Relaxed structures from a DFT study of the reaction O-H* + AlCl3 → O-AlCl2* + HCl (first ligand exchange) on hydroxylated monoclinic ZrO2(-111), with 2.3 terminal OH, 2.3 bridging OH and 2.3 H2O per nm²

They can include metastable forms, forms that only their symmetry keeps from distorting, and reference structures, such as a clean host or a free molecule. Many lattices were held, and may come from another functional. Learned potentials proposed many of the starting structures, and made any amorphous part.

A slab (1 Al, 3 Cl, 24 H, 84 O and 36 Zr atoms), relaxed in r2SCAN+rVV10 with the first 54 atoms held:
148
Lattice="11.9703 0 0 -4.9808 11.1149 0 0 0 27.5" pbc="T T F"
H 5.86 0.413 6.001
H 0.212 4.119 6
H 6.529 7.819 6
H 2.756 1.686 6.136
H 9.077 5.382 6.142
H 3.428 9.094 6.138
O 3.111 2.58 6.241
H 2.304 3.185 6.204
O -2.541 6.278 6.242
H 8.622 6.88 6.203
O 3.781 9.988 6.242
H 2.974 10.592 6.203
O 6.649 0.411 6.551
O 0.999 4.117 6.552
O 7.317 7.815 6.551
H 7.423 2.475 6.791
H 1.771 6.178 6.792
H -3.879 9.885 6.791
O 7.936 3.178 7.227
O 2.284 6.882 7.227
O -3.366 10.587 7.227
O 10.723 0.509 7.805
O 5.073 4.215 7.805
O -0.578 7.92 7.805
O 4.259 0.51 7.94
O -1.391 4.214 7.941
O 4.928 7.92 7.941
Zr 9.599 2.321 8.351
Zr 3.822 2.596 8.441
Zr 3.948 6.026 8.35
Zr -1.828 6.301 8.441
Zr -1.702 9.731 8.35
Zr 4.492 10.006 8.441
O 8.315 0.715 8.514
O 2.665 4.42 8.515
O -2.986 8.125 8.513
Zr 6.312 0.16 8.611
O 1.773 2 8.565
Zr 0.662 3.865 8.612
O 8.094 5.705 8.568
Zr 6.982 7.569 8.611
O 2.442 9.41 8.565
Zr 0.514 0.441 8.912
Zr 6.833 4.146 8.912
Zr 1.183 7.851 8.911
O 5.869 2.146 9.228
O 0.219 5.851 9.228
O 6.539 9.556 9.228
O -0.573 2.288 9.497
O 5.747 5.994 9.497
O 0.096 9.698 9.497
O 8.567 3.174 9.825
O 2.917 6.88 9.825
O -2.733 10.584 9.825
O 3.782 2.898 10.492
O -1.877 6.608 10.49
O 4.44 10.308 10.486
O 6.681 0.195 10.876
O 1.028 3.915 10.883
O 7.338 7.613 10.88
O 0.89 7.738 11.047
O 0.218 0.342 11.052
O 6.538 4.043 11.052
Zr 5.535 2.033 11.385
Zr -0.142 5.751 11.389
Zr 6.192 9.457 11.389
O 4.253 0.452 11.626
O -1.413 4.167 11.626
O 4.915 7.859 11.641
Zr -0.262 2.359 11.693
Zr 6.058 6.059 11.693
Zr 0.408 9.752 11.659
Zr 8.587 3.57 11.846
Zr 2.952 7.258 11.845
O -1.558 9.146 11.849
Zr -2.712 10.973 11.839
O 9.738 1.742 11.872
O 4.084 5.426 11.861
Zr 8.469 0.149 12.073
Zr 2.821 3.834 12.064
Zr -2.84 7.572 12.072
O 1.801 1.865 12.431
O 8.093 5.584 12.434
O 2.453 9.25 12.441
O 7.31 2.011 12.607
O 1.655 5.705 12.626
O -3.991 9.418 12.596
O 4.574 2.936 12.99
O -1.086 6.691 12.981
O 5.206 10.362 12.966
O -0.19 2.8 13.697
O 6.035 6.406 13.744
O 0.431 10.153 13.694
O 8.912 3.668 14.019
O 3.308 7.292 14.039
O -2.37 11.017 13.986
O 8.07 0.04 14.21
O 2.525 3.773 14.223
O -3.189 7.484 14.212
Zr 1.494 1.76 14.569
Zr 7.814 5.478 14.576
Zr 2.186 9.164 14.568
O 0.221 0.199 14.78
Zr 1.987 5.73 14.786
Zr 7.703 2.036 14.851
O 6.542 3.876 14.909
O 0.928 7.584 14.89
Zr -3.612 9.473 14.863
Zr 4.561 3.241 15.007
O 0.03 5.189 15.046
Zr -1.144 7.026 15.008
O 6.379 8.874 15.038
Zr 5.192 10.755 14.991
O 5.716 1.449 15.125
Zr -0.614 10.97 15.184
O 9.767 1.64 15.307
Zr -1.302 3.607 15.254
Zr 5.071 7.366 15.29
O -1.564 9.062 15.514
O 3.284 1.672 15.639
O -2.385 5.474 15.679
O 3.925 9.173 15.653
O 3.979 5.372 15.773
O 0.466 2.702 16.239
O 6.808 6.403 16.218
O 1.032 10.018 16.298
H 1.571 10.611 16.84
O 7.8 2.135 16.932
O -3.714 10.017 16.876
H 0.244 2.132 16.987
O 1.823 5.385 16.963
H 6.746 6.018 17.097
H 1.201 4.69 17.224
H -0.077 8.152 17.228
H 6.828 10.421 17.218
O 5.849 10.733 17.192
H 9.083 2.799 17.343
O -0.409 7.237 17.25
H 7.014 2.45 17.397
O 9.96 3.36 17.395
H 0.387 6.689 17.396
H -3.135 9.595 17.517
Al 3.526 5.258 17.612
Cl 4.91 3.45 17.711
H 9.708 4.215 17.765
H 5.345 10.129 17.751
Cl 4.477 7.28 17.941
Cl 2.857 4.971 19.666

A slab (24 H, 84 O and 36 Zr atoms), relaxed in r2SCAN+rVV10 with the first 54 atoms held:
144
Lattice="11.9703 0 0 -4.9808 11.1149 0 0 0 27.5" pbc="T T F"
H 5.86 0.413 6.001
H 0.212 4.119 6
H 6.529 7.819 6
H 2.756 1.686 6.136
H 9.077 5.382 6.142
H 3.428 9.094 6.138
O 3.111 2.58 6.241
H 2.304 3.185 6.204
O -2.541 6.278 6.242
H 8.622 6.88 6.203
O 3.781 9.988 6.242
H 2.974 10.592 6.203
O 6.649 0.411 6.551
O 0.999 4.117 6.552
O 7.317 7.815 6.551
H 7.423 2.475 6.791
H 1.771 6.178 6.792
H -3.879 9.885 6.791
O 7.936 3.178 7.227
O 2.284 6.882 7.227
O -3.366 10.587 7.227
O 10.723 0.509 7.805
O 5.073 4.215 7.805
O -0.578 7.92 7.805
O 4.259 0.51 7.94
O -1.391 4.214 7.941
O 4.928 7.92 7.941
Zr 9.599 2.321 8.351
Zr 3.822 2.596 8.441
Zr 3.948 6.026 8.35
Zr -1.828 6.301 8.441
Zr -1.702 9.731 8.35
Zr 4.492 10.006 8.441
O 8.315 0.715 8.514
O 2.665 4.42 8.515
O -2.986 8.125 8.513
Zr 6.312 0.16 8.612
O 1.773 2 8.566
Zr 0.662 3.864 8.612
O 8.094 5.704 8.568
Zr 6.982 7.569 8.612
O 2.442 9.41 8.565
Zr 0.514 0.441 8.912
Zr 6.834 4.146 8.912
Zr 1.183 7.85 8.912
O 5.869 2.146 9.228
O 0.219 5.851 9.228
O 6.539 9.556 9.228
O -0.573 2.288 9.497
O 5.747 5.994 9.497
O 0.096 9.698 9.497
O 8.567 3.174 9.825
O 2.917 6.88 9.825
O -2.733 10.584 9.825
O 3.778 2.896 10.488
O -1.875 6.593 10.486
O 4.44 10.324 10.509
O 6.684 0.199 10.904
O 1.025 3.902 10.873
O 7.342 7.631 10.887
O 6.531 4.031 11.047
O 0.228 0.335 11.052
O 0.888 7.753 11.052
Zr 5.537 2.043 11.399
Zr -0.128 5.743 11.397
Zr 6.144 9.473 11.42
O 4.253 0.457 11.63
O 4.897 7.859 11.6
Zr -0.255 2.342 11.662
O -1.401 4.162 11.653
Zr 6.059 6.059 11.652
Zr 0.413 9.767 11.691
Zr 8.588 3.552 11.839
Zr 2.931 7.271 11.843
Zr -2.688 10.997 11.834
O 9.745 1.73 11.864
O 4.095 5.439 11.88
O -1.576 9.155 11.853
Zr -2.826 7.547 12.043
Zr 8.5 0.131 12.148
Zr 2.825 3.846 12.067
O 1.786 1.866 12.447
O 8.094 5.563 12.409
O 2.44 9.28 12.462
O 7.323 1.993 12.626
O 1.654 5.706 12.598
O -3.988 9.431 12.638
O 4.535 2.939 12.982
O -1.082 6.713 12.975
O 5.238 10.329 13.043
O -0.237 2.694 13.69
O 6.113 6.549 13.671
O 0.382 10.115 13.745
O 8.916 3.66 13.987
O 3.238 7.322 13.982
O -2.349 11.064 14.014
O 2.466 3.774 14.221
O -3.197 7.429 14.177
O 8.103 0.049 14.311
Zr 1.494 1.774 14.602
Zr 7.818 5.463 14.553
Zr 2.17 9.168 14.596
O 6.509 3.929 14.706
Zr -3.659 9.447 14.701
Zr 1.994 5.75 14.833
Zr 7.691 2.069 14.857
O -0.01 5.182 14.902
Zr 4.505 3.357 15.017
Zr -1.154 7.01 15.021
O 0.887 7.588 14.983
O 0.288 0.175 15.053
O 5.675 1.51 15.08
Zr -1.281 3.587 15.154
Zr 5.041 7.289 15.175
O 6.479 8.848 15.326
Zr 5.194 10.734 15.299
Zr -0.59 11.088 15.264
O 9.744 1.716 15.45
O 4.047 5.436 15.529
O 3.242 1.776 15.71
O -2.409 5.426 15.713
O -1.849 9.035 15.668
O 3.938 9.024 15.679
O 1.098 10.103 16.214
O 0.41 2.791 16.266
O 6.639 6.25 16.293
H 0.928 3.529 16.649
H 7.159 6.847 16.844
O 7.59 2.567 16.871
O 1.65 5.385 16.9
H 1.124 9.829 17.134
H 6.172 3.105 17.218
O 5.271 3.579 17.167
H 5.518 4.52 17.171
H 0.377 6.277 17.247
H -1.65 9.912 17.226
O -0.495 6.804 17.257
O 5.325 10.836 17.291
H 2.441 5.395 17.449
H 8.184 2.1 17.467
O -1.227 10.773 17.476
H 10.686 0.536 17.636
H 3.062 0.288 17.719
H -1.134 6.236 17.704

A slab (1 Al, 2 Cl, 23 H, 84 O and 36 Zr atoms), relaxed in r2SCAN+rVV10 with the first 54 atoms held:
146
Lattice="11.9703 0 0 -4.9808 11.1149 0 0 0 27.5" pbc="T T F"
H 5.86 0.413 6.001
H 0.212 4.119 6
H 6.529 7.819 6
H 2.756 1.686 6.136
H 9.077 5.382 6.142
H 3.428 9.094 6.138
O 3.111 2.58 6.241
H 2.304 3.185 6.204
O -2.541 6.278 6.242
H 8.622 6.88 6.203
O 3.781 9.988 6.242
H 2.974 10.592 6.203
O 6.649 0.411 6.551
O 0.999 4.117 6.552
O 7.317 7.815 6.551
H 7.423 2.475 6.791
H 1.771 6.178 6.792
H -3.879 9.885 6.791
O 7.936 3.178 7.227
O 2.284 6.882 7.227
O -3.366 10.587 7.227
O 10.723 0.509 7.805
O 5.073 4.215 7.805
O -0.578 7.92 7.805
O 4.259 0.51 7.94
O -1.391 4.214 7.941
O 4.928 7.92 7.941
Zr 9.599 2.321 8.351
Zr 3.822 2.596 8.441
Zr 3.948 6.026 8.35
Zr -1.828 6.301 8.441
Zr -1.702 9.731 8.35
Zr 4.492 10.006 8.441
O 8.315 0.715 8.514
O 2.665 4.42 8.515
O -2.986 8.125 8.513
Zr 6.312 0.16 8.611
O 1.773 2 8.565
Zr 0.662 3.865 8.612
O 8.094 5.705 8.568
Zr 6.982 7.569 8.611
O 2.442 9.41 8.565
Zr 0.514 0.441 8.912
Zr 6.833 4.146 8.912
Zr 1.183 7.851 8.911
O 5.869 2.146 9.228
O 0.219 5.851 9.228
O 6.539 9.556 9.228
O -0.573 2.288 9.497
O 5.747 5.994 9.497
O 0.096 9.698 9.497
O 8.567 3.174 9.825
O 2.917 6.88 9.825
O -2.733 10.584 9.825
O 3.775 2.89 10.5
O -1.883 6.599 10.492
O 4.44 10.293 10.494
O 6.675 0.216 10.881
O 1.023 3.896 10.882
O 7.342 7.607 10.879
O 0.222 0.332 11.048
O 0.885 7.744 11.047
O 6.545 4.033 11.051
Zr 5.516 2.042 11.397
Zr -0.137 5.751 11.399
Zr 6.19 9.449 11.401
O 4.244 0.461 11.646
Zr -0.258 2.339 11.662
O -1.402 4.16 11.662
Zr 6.064 6.047 11.662
O 4.923 7.864 11.677
Zr 0.408 9.761 11.666
O 9.722 1.738 11.83
Zr 8.592 3.564 11.846
O 4.084 5.434 11.833
Zr 2.934 7.262 11.844
O -1.563 9.146 11.849
Zr -2.711 10.965 11.854
Zr 8.473 0.141 12.077
Zr 2.819 3.85 12.081
Zr -2.833 7.556 12.083
O 2.444 9.276 12.431
O 1.784 1.852 12.458
O 8.107 5.565 12.452
O 1.66 5.7 12.598
O -3.988 9.405 12.615
O 7.299 1.999 12.657
O 4.592 2.997 13.006
O -1.092 6.704 12.978
O 5.249 10.428 12.978
O -0.278 2.659 13.694
O 6.062 6.342 13.697
O 0.41 10.158 13.696
O 8.885 3.618 14
O 3.256 7.318 13.987
O -2.395 11.009 14.028
O 8.131 0.039 14.225
O 2.456 3.745 14.221
O -3.187 7.442 14.244
Zr 1.488 1.75 14.606
Zr 7.816 5.453 14.614
Zr 2.157 9.162 14.582
Zr 7.663 2.016 14.83
Zr 2.015 5.729 14.842
O 0 5.169 14.926
O 0.903 7.576 14.883
O 6.327 8.865 14.888
Zr -3.637 9.426 14.876
O 0.24 0.173 15.011
Zr 4.505 3.311 15.041
Zr -1.137 6.996 15.031
Zr 5.2 10.706 15.031
O 5.691 1.472 15.102
O 6.59 3.867 15.112
Zr 5.042 7.28 15.149
Zr -1.273 3.578 15.172
Zr -0.608 10.962 15.228
O 4.064 5.388 15.501
O 9.684 1.701 15.555
O -1.59 9.077 15.569
O 3.261 1.709 15.663
O -2.39 5.383 15.703
O 3.932 9.094 15.679
O 0.423 2.779 16.243
O 1.136 10.059 16.204
O 6.725 6.473 16.267
H 0.93 3.498 16.669
H 7.234 7.203 16.676
O 1.674 5.419 16.898
O -4.017 9.08 16.922
O 7.556 1.337 17.016
O -0.418 6.977 17.225
H 8.482 1.385 17.296
O 4.81 3.426 17.338
H 0.389 6.371 17.265
H 6.629 9.98 17.297
O 5.772 10.511 17.253
H 2.463 5.386 17.45
H -0.073 7.869 17.375
H 5.612 3.932 17.525
H -3.242 9.105 17.495
Al 1.69 11.002 17.539
H 4.888 2.558 17.78
H 5.111 10.064 17.803
Cl 4.708 0.46 18.325
Cl 2.897 9.98 18.965

A slab (1 Al, 2 Cl, 23 H, 84 O and 36 Zr atoms), relaxed in r2SCAN+rVV10 with the first 54 atoms held:
146
Lattice="11.9703 0 0 -4.9808 11.1149 0 0 0 27.5" pbc="T T F"
H 5.86 0.413 6.001
H 0.212 4.119 6
H 6.529 7.819 6
H 2.756 1.686 6.136
H 9.077 5.382 6.142
H 3.428 9.094 6.138
O 3.111 2.58 6.241
H 2.304 3.185 6.204
O -2.541 6.278 6.242
H 8.622 6.88 6.203
O 3.781 9.988 6.242
H 2.974 10.592 6.203
O 6.649 0.411 6.551
O 0.999 4.117 6.552
O 7.317 7.815 6.551
H 7.423 2.475 6.791
H 1.771 6.178 6.792
H -3.879 9.885 6.791
O 7.936 3.178 7.227
O 2.284 6.882 7.227
O -3.366 10.587 7.227
O 10.723 0.509 7.805
O 5.073 4.215 7.805
O -0.578 7.92 7.805
O 4.259 0.51 7.94
O -1.391 4.214 7.941
O 4.928 7.92 7.941
Zr 9.599 2.321 8.351
Zr 3.822 2.596 8.441
Zr 3.948 6.026 8.35
Zr -1.828 6.301 8.441
Zr -1.702 9.731 8.35
Zr 4.492 10.006 8.441
O 8.315 0.715 8.514
O 2.665 4.42 8.515
O -2.986 8.125 8.513
Zr 6.312 0.16 8.611
O 1.773 2 8.565
Zr 0.662 3.865 8.612
O 8.094 5.705 8.568
Zr 6.982 7.569 8.611
O 2.442 9.41 8.565
Zr 0.514 0.441 8.912
Zr 6.833 4.146 8.912
Zr 1.183 7.851 8.911
O 5.869 2.146 9.228
O 0.219 5.851 9.228
O 6.539 9.556 9.228
O -0.573 2.288 9.497
O 5.747 5.994 9.497
O 0.096 9.698 9.497
O 8.567 3.174 9.825
O 2.917 6.88 9.825
O -2.733 10.584 9.825
O 3.777 2.898 10.492
O -1.874 6.604 10.496
O 4.441 10.312 10.49
O 6.676 0.199 10.876
O 1.024 3.92 10.884
O 7.345 7.605 10.878
O 0.216 0.337 11.049
O 6.541 4.039 11.05
O 0.893 7.74 11.052
Zr 5.524 2.042 11.399
Zr -0.138 5.751 11.401
Zr 6.187 9.457 11.397
O 4.251 0.457 11.648
O -1.408 4.163 11.639
O 4.915 7.865 11.639
Zr -0.263 2.357 11.682
Zr 6.063 6.051 11.659
Zr 0.414 9.756 11.66
O 4.079 5.443 11.843
Zr 2.941 7.269 11.844
O -1.56 9.142 11.844
Zr -2.714 10.967 11.837
O 9.742 1.735 11.864
Zr 8.592 3.555 11.855
Zr 8.468 0.145 12.08
Zr 2.826 3.851 12.071
Zr -2.831 7.561 12.078
O 1.784 1.868 12.421
O 8.106 5.564 12.447
O 2.457 9.271 12.447
O 7.312 1.998 12.613
O 1.654 5.704 12.65
O -3.988 9.407 12.594
O 4.563 2.992 12.983
O -1.076 6.686 13.001
O 5.218 10.385 12.98
O -0.238 2.766 13.719
O 6.057 6.414 13.69
O 0.43 10.114 13.689
O 8.932 3.612 14.027
O 3.264 7.322 13.996
O -2.374 11.027 13.983
O 8.116 0.046 14.243
O 2.476 3.75 14.235
O -3.193 7.472 14.224
Zr 1.514 1.742 14.553
Zr 7.819 5.462 14.578
Zr 2.171 9.167 14.596
O 0.232 0.17 14.811
Zr 2.021 5.731 14.83
Zr 7.683 2.033 14.871
O 6.559 3.899 14.907
Zr -3.634 9.446 14.851
O 5.67 1.479 14.964
Zr 4.519 3.298 15.032
Zr -1.148 7.037 15.044
O 0.929 7.59 14.96
O 6.334 8.876 14.979
Zr 5.186 10.718 15.029
O 0.047 5.186 15.137
Zr 5.046 7.297 15.173
Zr -0.6 11.001 15.16
Zr -1.269 3.579 15.268
O -1.577 9.107 15.521
O 9.722 1.672 15.551
O -2.396 5.435 15.642
O 4.019 5.4 15.582
O 3.266 1.686 15.687
O 3.929 9.098 15.698
O 0.444 2.532 16.221
O 6.708 6.415 16.274
O 1.067 10.142 16.272
H 7.228 7.094 16.738
H 1.582 10.832 16.728
O 7.333 1.816 16.931
H 0.909 3.001 16.921
O -3.945 9.26 16.918
O 1.753 5.453 17.061
O 5.222 3.332 17.228
O -0.617 7.124 17.242
O 5.926 10.784 17.199
H 11.242 0.575 17.29
H 6.036 2.727 17.272
H 5.578 4.226 17.344
H 6.741 10.187 17.26
H -0.297 8.027 17.372
H 8.109 1.829 17.502
H 2.596 5.415 17.53
H -3.159 9.242 17.473
Al 0.292 5.835 18.018
Cl -1.099 4.155 18.125
Cl 0.974 6.359 19.944

A slab (1 Al, 2 Cl, 23 H, 84 O and 36 Zr atoms), relaxed in r2SCAN+rVV10 with the first 54 atoms held:
146
Lattice="11.9703 0 0 -4.9808 11.1149 0 0 0 27.5" pbc="T T F"
H 5.86 0.413 6.001
H 0.212 4.119 6
H 6.529 7.819 6
H 2.756 1.686 6.136
H 9.077 5.382 6.142
H 3.428 9.094 6.138
O 3.111 2.58 6.241
H 2.304 3.185 6.204
O -2.541 6.278 6.242
H 8.622 6.88 6.203
O 3.781 9.988 6.242
H 2.974 10.592 6.203
O 6.649 0.411 6.551
O 0.999 4.117 6.552
O 7.317 7.815 6.551
H 7.423 2.475 6.791
H 1.771 6.178 6.792
H -3.879 9.885 6.791
O 7.936 3.178 7.227
O 2.284 6.882 7.227
O -3.366 10.587 7.227
O 10.723 0.509 7.805
O 5.073 4.215 7.805
O -0.578 7.92 7.805
O 4.259 0.51 7.94
O -1.391 4.214 7.941
O 4.928 7.92 7.941
Zr 9.599 2.321 8.351
Zr 3.822 2.596 8.441
Zr 3.948 6.026 8.35
Zr -1.828 6.301 8.441
Zr -1.702 9.731 8.35
Zr 4.492 10.006 8.441
O 8.315 0.715 8.514
O 2.665 4.42 8.515
O -2.986 8.125 8.513
Zr 6.312 0.16 8.611
O 1.773 2 8.565
Zr 0.662 3.865 8.612
O 8.094 5.705 8.568
Zr 6.982 7.569 8.611
O 2.442 9.41 8.565
Zr 0.514 0.441 8.912
Zr 6.833 4.146 8.912
Zr 1.183 7.851 8.911
O 5.869 2.146 9.228
O 0.219 5.851 9.228
O 6.539 9.556 9.228
O -0.573 2.288 9.497
O 5.747 5.994 9.497
O 0.096 9.698 9.497
O 8.567 3.174 9.825
O 2.917 6.88 9.825
O -2.733 10.584 9.825
O 3.777 2.894 10.498
O -1.883 6.599 10.493
O 4.44 10.296 10.492
O 6.676 0.216 10.881
O 1.022 3.899 10.88
O 7.344 7.605 10.879
O 0.221 0.332 11.048
O 0.885 7.745 11.048
O 6.545 4.034 11.052
Zr 5.517 2.044 11.398
Zr -0.137 5.751 11.399
Zr 6.192 9.45 11.397
O 4.245 0.461 11.643
Zr -0.26 2.341 11.658
O -1.405 4.161 11.656
Zr 6.064 6.049 11.665
O 4.924 7.865 11.671
Zr 0.408 9.761 11.67
O 9.723 1.738 11.834
Zr 8.591 3.562 11.847
O 4.086 5.438 11.835
Zr 2.934 7.265 11.846
O -1.562 9.144 11.85
Zr -2.709 10.963 11.852
Zr 8.471 0.141 12.073
Zr 2.82 3.856 12.076
Zr -2.832 7.554 12.084
O 1.787 1.855 12.445
O 2.447 9.277 12.43
O 8.105 5.563 12.458
O 1.661 5.702 12.598
O -3.987 9.403 12.612
O 7.299 1.999 12.66
O 4.592 3.002 13.003
O -1.093 6.698 12.981
O 5.246 10.419 12.971
O -0.27 2.681 13.686
O 6.064 6.359 13.703
O 0.415 10.156 13.698
O 8.886 3.611 14.005
O 3.261 7.322 13.991
O -2.377 11.012 14.02
O 8.136 0.043 14.222
O 2.457 3.751 14.215
O -3.188 7.445 14.245
Zr 1.498 1.753 14.58
Zr 7.815 5.455 14.617
Zr 2.158 9.162 14.584
Zr 7.661 2.01 14.842
Zr 2.017 5.728 14.847
O 0.246 0.185 14.927
O 0.005 5.162 14.94
O 0.906 7.57 14.88
O 6.332 8.878 14.925
Zr -3.627 9.432 14.867
Zr 4.506 3.316 15.037
Zr -1.134 6.999 15.034
Zr 5.191 10.7 15.017
O 5.69 1.475 15.091
O 6.592 3.867 15.116
Zr -1.277 3.581 15.163
Zr 5.043 7.286 15.165
Zr -0.605 10.965 15.238
O 4.065 5.392 15.504
O 9.688 1.699 15.577
O -1.585 9.072 15.56
O 3.258 1.72 15.651
O -2.39 5.385 15.7
O 3.942 9.103 15.679
O 1.139 10.046 16.194
O 0.397 2.729 16.264
O 6.73 6.471 16.272
H 0.91 3.444 16.689
H 7.233 7.194 16.696
O 1.673 5.401 16.901
O -3.998 9.159 16.922
O 7.528 1.297 17.027
O -0.416 6.961 17.226
O 5.889 10.743 17.22
H 11.265 0.508 17.313
H 8.445 1.332 17.337
O 4.796 3.419 17.336
H 0.39 6.35 17.263
H 6.673 10.108 17.275
H -0.07 7.848 17.404
H 5.6 3.913 17.543
H 2.46 5.384 17.457
H -3.223 9.169 17.494
Al 1.65 10.967 17.563
H 4.854 2.544 17.767
Cl 4.595 0.434 18.199
Cl 2.682 9.968 19.099

A slab (1 Al, 2 Cl, 23 H, 84 O and 36 Zr atoms), relaxed in r2SCAN+rVV10 with the first 54 atoms held:
146
Lattice="11.9703 0 0 -4.9808 11.1149 0 0 0 27.5" pbc="T T F"
H 5.86 0.413 6.001
H 0.212 4.119 6
H 6.529 7.819 6
H 2.756 1.686 6.136
H 9.077 5.382 6.142
H 3.428 9.094 6.138
O 3.111 2.58 6.241
H 2.304 3.185 6.204
O -2.541 6.278 6.242
H 8.622 6.88 6.203
O 3.781 9.988 6.242
H 2.974 10.592 6.203
O 6.649 0.411 6.551
O 0.999 4.117 6.552
O 7.317 7.815 6.551
H 7.423 2.475 6.791
H 1.771 6.178 6.792
H -3.879 9.885 6.791
O 7.936 3.178 7.227
O 2.284 6.882 7.227
O -3.366 10.587 7.227
O 10.723 0.509 7.805
O 5.073 4.215 7.805
O -0.578 7.92 7.805
O 4.259 0.51 7.94
O -1.391 4.214 7.941
O 4.928 7.92 7.941
Zr 9.599 2.321 8.351
Zr 3.822 2.596 8.441
Zr 3.948 6.026 8.35
Zr -1.828 6.301 8.441
Zr -1.702 9.731 8.35
Zr 4.492 10.006 8.441
O 8.315 0.715 8.514
O 2.665 4.42 8.515
O -2.986 8.125 8.513
Zr 6.312 0.16 8.612
O 1.773 2 8.566
Zr 0.662 3.864 8.612
O 8.094 5.704 8.568
Zr 6.982 7.569 8.612
O 2.442 9.41 8.565
Zr 0.514 0.441 8.912
Zr 6.834 4.146 8.912
Zr 1.183 7.85 8.912
O 5.869 2.146 9.228
O 0.219 5.851 9.228
O 6.539 9.556 9.228
O -0.573 2.288 9.497
O 5.747 5.994 9.497
O 0.096 9.698 9.497
O 8.567 3.174 9.825
O 2.917 6.88 9.825
O -2.733 10.584 9.825
O 3.776 2.897 10.492
O -1.874 6.602 10.496
O 4.441 10.31 10.49
O 6.676 0.2 10.877
O 1.024 3.92 10.884
O 7.345 7.605 10.878
O 0.217 0.338 11.049
O 6.541 4.039 11.05
O 0.894 7.74 11.052
Zr 5.524 2.042 11.399
Zr -0.138 5.75 11.401
Zr 6.187 9.457 11.397
O -1.407 4.163 11.641
O 4.916 7.866 11.643
O 4.251 0.458 11.65
Zr -0.262 2.357 11.682
Zr 6.063 6.051 11.659
Zr 0.414 9.756 11.66
O 4.079 5.444 11.84
Zr 2.941 7.269 11.844
O -1.56 9.142 11.842
Zr -2.713 10.967 11.837
O 9.741 1.736 11.86
Zr 8.592 3.555 11.855
Zr 8.469 0.146 12.08
Zr 2.826 3.851 12.071
Zr -2.83 7.56 12.077
O 1.784 1.868 12.422
O 8.106 5.564 12.447
O 2.458 9.271 12.447
O 7.312 1.998 12.614
O -3.988 9.407 12.595
O 1.654 5.704 12.65
O 4.565 2.997 12.983
O -1.074 6.687 13
O 5.221 10.391 12.979
O -0.24 2.761 13.719
O 6.055 6.406 13.69
O 0.428 10.11 13.689
O 8.931 3.61 14.027
O 3.263 7.321 13.997
O -2.375 11.026 13.982
O 8.117 0.046 14.242
O 2.476 3.75 14.236
O -3.192 7.471 14.222
Zr 1.514 1.741 14.553
Zr 7.819 5.462 14.579
Zr 2.17 9.168 14.597
O 0.235 0.168 14.824
Zr 2.021 5.731 14.831
Zr -3.635 9.444 14.849
Zr 7.682 2.031 14.871
O 6.561 3.898 14.92
O 5.668 1.478 14.956
Zr 4.519 3.298 15.033
Zr -1.147 7.036 15.044
O 0.929 7.59 14.964
O 6.331 8.876 14.967
Zr 5.186 10.717 15.029
O 0.047 5.185 15.133
Zr 5.046 7.296 15.172
Zr -0.601 11 15.16
Zr -1.269 3.578 15.268
O -1.579 9.107 15.523
O 9.721 1.672 15.555
O -2.394 5.434 15.641
O 4.02 5.399 15.585
O 3.267 1.685 15.687
O 3.929 9.099 15.697
O 0.446 2.535 16.22
O 6.715 6.429 16.27
O 1.069 10.147 16.271
H 7.233 7.122 16.718
H 1.583 10.845 16.717
O 7.325 1.786 16.929
H 0.913 3.01 16.916
O -3.956 9.217 16.913
O 1.75 5.441 17.062
O 5.216 3.311 17.233
O -0.618 7.12 17.242
O 5.922 10.766 17.204
H 11.246 0.552 17.304
H 6.026 2.702 17.273
H 6.73 10.162 17.262
H 5.575 4.201 17.364
H -0.297 8.023 17.374
H 8.099 1.798 17.502
H 2.594 5.404 17.529
H -3.171 9.195 17.47
Al 0.291 5.831 18.019
Cl -1.102 4.153 18.126
Cl 0.974 6.361 19.943
